DFT results

[PBEsol ΔSCF on r²SCAN+rVV10 geometries] α-cristobalite SiO2(101) with 4.9 single silanols per nm², Mo atom (in a molecule with no bond to the surface; bonded to 12 C) of intact adsorbed Mo(C6H6)2, coverage 0.61 per nm² (remark: its lab check passed, but had no case like this; its calibration, in a metal, may not carry over; less sure for a transition metal in a compound): Mo 3d5/2 core-level binding energy (CLBE, from the surface's pre-adsorption vacuum level, aligned to one measured peak) = 232.70 eV
[RPBE ΔSCF on r²SCAN+rVV10 geometries] Mo(110)-(2×1) with 0.5 ML of O in threefold hollow sites, surface Mo atom (bonded to 2 O and 10 Mo, and to N of the adsorbate; 1.0 Å below the adsorbate-free surface's top heavy atom) beside reacted Hf(NEtMe)4 (split into C9H24HfN3 (on Mo and O) and C3H8N (on Mo)), adsorption density 0.55 nm⁻² (remark: its lab check passed, but had no case like this; other products may be lower): Mo 3d5/2 binding energy (referenced to the Fermi level, calibrated to one measured line) = 228.34 eV, molybdenum 3d5/2 core-electron binding energy shift (ΔCEBE) from the same level in the substrate = 0.44 eV
[r²SCAN ΔSCF on r²SCAN+rVV10 geometries] clean Pd(111) surface, Mo atom (bonded to 6 C, and to Pd of the surface) of intact adsorbed Mo(CO)6, adsorption density 0.95 nm⁻² (remark: its lab check passed, but had no case like this; its calibration, in a metal, may not carry over; at best metastable, as a reacted form is lower; less sure for a transition metal in a compound): Mo 3d5/2 binding energy (referenced to the Fermi level, calibrated to one measured line) = 227.81 eV
[RPBE ΔSCF on r²SCAN+rVV10 geometries] bare Co(0001), Mo atom (bonded to O and 4 Cl, and to 2 Co of the surface) of intact adsorbed MoOCl4, coverage 1.19 per nm² (remark: its lab check passed, but had no case like this; its calibration, in a metal, may not carry over; at best metastable, as a reacted form is lower; about the mean of a spin-split line; less sure for a transition metal in a compound): Mo 3d5/2 binding energy (referenced to the Fermi level, calibrated to one measured line) = 228.62 eV
[PBEsol ΔSCF on r²SCAN+rVV10 geometries] clean Ir(111) surface, Mo atom (in Cl3Mo; bonded to 3 Cl, and to 3 Ir of the surface) of the adsorbed product of the step MoCl4* → MoCl3* + Cl* (earlier: MoCl5 dissociates at its bond to Cl), adsorption density 0.98 nm⁻² (remark: its lab check passed, but had no case like this; its calibration, in a metal, may not carry over; the product may have lower forms; less sure for a transition metal in a compound): Mo 3d5/2 binding energy (referenced to the Fermi level, calibrated to one measured line) = 228.57 eV